CrI2Cl [C2/m] | r²SCAN+U+rVV10 | energy above the hull (EAH) 21 meV/atom | density 4.50 g/cm³ | formation enthalpy with spin-orbit coupling -0.824 eV per atom
AgGaTeS [Cc], (010) surface, ending in Ag over Te, from the bulk band edges | HSE | E_vac − E_CBM 4.11 eV